Simulation summary

Q: What does r²SCAN+rVV10 give for orthorhombic W2O3Cl4 (space group Pnnm)?
A: The formation enthalpy is -1.66 eV atom⁻¹.

Task: estimate the r2SCAN result for rhombohedral FeBaO3 (space group R3m).
Answer: formation enthalpy -2.26 eV atom⁻¹

Q: What does HSEsol give for RbTlBr3 (space group Fm-3m)?
A: The formation enthalpy is -1.15 eV atom⁻¹.

Q: What does r2SCAN give for hexagonal CuNb2Sc2P4 (space group P-6m2)?
A: The formation enthalpy is -1.11 eV atom⁻¹.

Q: What does vdW-DF-cx give for K2PtSe2 (space group Immm)?
A: The formation enthalpy is -0.91 eV atom⁻¹.

Q: What does r²SCAN+rVV10 give for triclinic OsCs2O4Br2 (space group P1)?
A: The formation enthalpy is -1.43 eV atom⁻¹.

Task: estimate the r2SCAN result for triclinic WLiS2 (space group P-1).
Answer: formation enthalpy -1.01 eV atom⁻¹

Q: What does HSEsol give for hexagonal ThNH (space group P63/mmc)?
A: The formation enthalpy is -1.29 eV atom⁻¹.

Task: estimate the r²SCAN+rVV10 result for monoclinic Ni3MgCuO5 (space group C2/m).
Answer: formation enthalpy -1.46 eV atom⁻¹

Q: What does r²SCAN+U give for Li2NiTcO4 (space group P2/m)?
A: The formation enthalpy is -1.83 eV atom⁻¹.

Task: estimate the PBEsol result for monoclinic TiMn4S8 (space group C2/m).
Answer: formation enthalpy -0.78 eV atom⁻¹

Q: What does r²SCAN+U give for rhombohedral U3NaO8 (space group R-3)?
A: The formation enthalpy is -3.32 eV atom⁻¹.